Computed values

Cu5Zn3O8 (No. 99) by PBE+D3(BJ) -> volume 12.2 Å³ per atom
SnSiGe2 (Pm), -1.5% biaxial strain in the (100) plane by GFN1-xTB (tight binding) -> volume 25.0 Å³ per atom
WZrSi2 (No. 47), under 9 GPa by DFT-PBEsol -> volume 15.0 Å³ per atom
InGaSbAs (I212121) by DFT-PBEsol -> volume 28.2 Å³ per atom